Simulation summary

an isolated pair of neutral S and Hg atoms, lowest electronic state found, relative to the separate atoms / scalar-relativistic Hartree-Fock (remark: not checked against measurements) / interatomic potential at 2.2 Å: 0.592 eV / interatomic potential at 2.4 Å: 0.164 eV
H atom transfer from adsorbed CH3CH(CH3)NCHCH3 to the Si-terminated CoSi2(111) surface, leaving CH3CH(CH3)NCCH3* / harmonic transition-state theory on optB88-vdW//rev-vdW-DF2 (remark: the same calculation in rev-vdW-DF2 missed its lab check on barriers; the barrier may be too low, as DFT didn't follow the whole path) / log10 k_f(200 °C) in s⁻¹: 8.3 / log10 k_f(300 °C) in s⁻¹: 9.3 / log10 k_f(400 °C) in s⁻¹: 9.9 / common logarithm of the rate constant of the back reaction in s⁻¹ per site, at 300 °C and unit coverages: 4.6 / reactive sticking coefficient at 300 °C (log10): -0.1
the aqueous reaction CH3C(O)OOH + Ge(SiH3)(OSiH3)3 → CH3COOH + Ge(OSiH3)4, undissociated molecules at 1 mol/L in pure water, no explicit solvent / ωB97M-V/SMD//B3LYP-D4 (remark: checked against only a few measurements) / ΔG at 25 °C: -435.2 kJ mol⁻¹ / ΔE_rxn (electronic): -439.3 kJ mol⁻¹
amorphous InGaZnO4 of low density (4.75 g/cm³), O atom (bonded to 2 In and 1 Ga at 1.85 to 2.18 Å), defect-free, quenched sample 3 / DFT-r2SCAN (remark: such values missed their lab check; a learned potential made the glass) / C_Q(¹⁷O): 5.71 MHz / EFG asymmetry parameter η: 0.13